Relaxed structures from a DFT study of AlH3(N(CH3)3) adsorbed on Al/Ni-terminated NiAl(110) precovered with 3.0 Me-amd per nm²

They can include metastable forms and reference structures, such as a clean host or a free molecule. Learned potentials proposed many of the starting structures, and made any amorphous part.

A slab (Al57C23H57N11Ni56), relaxed in rev-vdW-DF2 with the first 56 atoms held:
204
Lattice="14.112 0 0 -4.704 11.6418 0 0 0 30" pbc="T T F"
Ni 0 0 6
Ni 7.056 0 6
Al 4.704 0.832 6
Al 11.76 0.832 6
Ni 2.352 1.663 6
Ni 9.408 1.663 6
Al 0 2.495 6
Al 7.056 2.495 6
Ni 4.704 3.326 6
Ni 11.76 3.326 6
Al 2.352 4.158 6
Al 9.408 4.158 6
Ni 0 4.989 6
Ni 7.056 4.989 6
Al -2.352 5.821 6
Al 4.704 5.821 6
Ni 2.352 6.652 6
Ni 9.408 6.652 6
Al 0 7.484 6
Al 7.056 7.484 6
Ni -2.352 8.316 6
Ni 4.704 8.316 6
Al 2.352 9.147 6
Al 9.408 9.147 6
Ni 0 9.979 6
Ni 7.056 9.979 6
Al -2.352 10.81 6
Al 4.704 10.81 6
Ni 3.528 0 8.037
Ni 10.584 0 8.037
Al 1.176 0.832 8.037
Al 8.232 0.832 8.037
Ni 5.88 1.663 8.037
Ni 12.936 1.663 8.037
Al 3.528 2.495 8.037
Al 10.584 2.495 8.037
Ni 1.176 3.326 8.037
Ni 8.232 3.326 8.037
Al -1.176 4.158 8.037
Al 5.88 4.158 8.037
Ni 3.528 4.989 8.037
Ni 10.584 4.989 8.037
Al 1.176 5.821 8.037
Al 8.232 5.821 8.037
Ni -1.176 6.652 8.037
Ni 5.88 6.652 8.037
Al 3.528 7.484 8.037
Al 10.584 7.484 8.037
Ni 1.176 8.316 8.037
Ni 8.232 8.316 8.037
Al -1.176 9.147 8.037
Al 5.88 9.147 8.037
Ni -3.528 9.979 8.037
Ni 3.528 9.979 8.037
Al 1.176 10.81 8.037
Al 8.232 10.81 8.037
Al 4.714 0.842 10.02
Al 11.765 0.815 10.01
Ni 9.399 1.627 10.035
Ni 2.378 1.688 10.013
Al -0.003 2.486 10.036
Al 7.058 2.485 10.038
Al 9.402 4.136 9.998
Al 2.36 4.173 10.036
Ni 7.044 4.949 10.017
Al 4.705 5.821 10.026
Ni 2.368 6.69 10.008
Al 7.044 7.451 10.016
Al 2.365 9.156 10.008
Ni 7.046 9.936 10.035
Ni 0.025 10.005 10.007
Al 4.713 10.796 10.045
Ni -4.692 11.61 10.034
Ni 4.702 3.343 10.147
Ni 11.777 3.324 10.077
Ni -0.025 4.992 10.108
Al -2.327 5.824 10.144
Ni 9.431 6.648 10.078
Al -0.014 7.475 10.087
Ni 4.713 8.297 10.146
Al 9.444 9.144 10.115
Al -2.37 10.785 10.082
Ni 2.357 11.637 10.125
Ni -2.368 8.281 10.184
Ni 3.57 0.085 11.904
Ni 12.927 1.596 11.926
Ni 5.881 1.668 11.9
Ni 8.245 3.288 11.919
Ni 1.174 3.357 11.905
Ni 10.477 4.897 11.922
Ni 3.566 5.046 11.921
Ni 5.863 6.597 11.928
Ni 8.126 8.258 11.899
Ni 1.268 8.397 11.915
Ni 3.518 9.959 11.9
Ni 5.905 11.613 11.92
Al 1.194 0.885 12.044
Al -1.091 9.229 12.049
Al 10.57 2.44 12.11
Al 8.171 5.776 12.101
Al 1.261 5.858 12.084
Al 8.221 10.78 12.086
Ni -1.097 6.655 12.183
Ni -3.482 9.96 12.206
Al -1.2 4.111 12.319
Al 10.546 7.425 12.32
Al 8.246 0.803 12.402
Al 3.522 2.542 12.413
Al 5.892 4.131 12.438
Al 5.853 9.129 12.435
Al 1.191 10.847 12.449
Al 3.545 7.498 12.5
N -0.824 6.5 14.161
N 10.29 7.564 14.246
N -3.56 9.861 14.192
H 12.733 2.147 14.343
N -1.173 4.219 14.264
H 0.323 8.249 14.314
H 1.888 0.161 14.381
N 8.158 0.47 14.359
H 10.241 0.614 14.41
H 1.532 2.658 14.371
N 3.594 2.981 14.354
N 5.801 3.703 14.38
H 7.879 3.895 14.425
H 10.257 5.479 14.359
N 5.761 8.907 14.402
H 7.757 9.519 14.419
N 1.279 11.293 14.382
N 3.781 7.672 14.465
H -0.728 10.735 14.451
H 2.113 6.425 14.628
C -0.514 7.753 14.838
H -1.378 8.438 14.793
C -0.946 5.39 14.882
C 10.32 8.746 14.88
C -3.445 11.101 14.949
C 7.059 0.106 15.031
C 12.791 3 15.044
C 4.683 3.369 15.031
C 10.056 6.346 15.013
C 9.391 0.687 15.11
C 2.337 2.893 15.088
C 7.036 3.891 15.137
C 4.784 8.299 15.087
C 6.948 9.324 15.142
C 0.047 11.1 15.142
H -4.433 11.589 15.087
C 2.793 6.986 15.288
H 9.006 6.26 15.352
H 4.371 0.401 15.572
H 9.431 1.692 15.576
H 11.863 2.992 15.649
H 2.065 3.855 15.564
H -0.461 2.816 15.713
H 7.052 4.855 15.681
H 6.794 10.254 15.724
H 7.31 8.534 15.821
H 2.359 2.104 15.864
H 7.219 3.072 15.852
H 10.717 6.265 15.892
H -0.221 7.637 15.892
H 2.176 7.684 15.882
H -2.967 10.97 15.934
H 4.84 11.565 15.891
H 3.259 6.257 15.976
H 0.161 10.364 15.959
C -0.809 5.414 16.393
C 10.101 8.807 16.378
C 7.017 0.199 16.541
C 4.602 3.452 16.54
C 4.825 8.297 16.601
H 0.255 5.445 16.688
H 9.585 7.916 16.748
H 9.5 9.684 16.652
H 3.862 4.219 16.826
H -1.254 4.521 16.843
H -1.3 6.289 16.836
H 6.058 0.616 16.877
H 7.823 0.821 16.941
H -3.054 8.891 16.919
H 4.254 2.502 16.976
H 5.556 3.722 16.999
H 5.262 7.356 16.978
H 3.815 8.377 17.022
H 5.426 9.124 16.993
H 2.398 10.837 16.992
H 0.224 0.966 17.173
H 2.943 0.579 17.832
H 1.454 2.892 17.934
C -0.296 0.915 18.138
H 12.889 1.512 18.083
H 8.863 11.51 18.357
C 0.954 2.843 18.91
H 0.049 3.474 18.889
N 0.595 1.435 19.203
Al 2.316 0.301 19.291
H -3.014 10.479 19.532
H 1.639 3.209 19.686
H 3.056 1.009 20.532
C -0.096 1.357 20.512
H 13.09 1.956 20.492
H 13.77 0.309 20.727
H 0.572 1.736 21.295
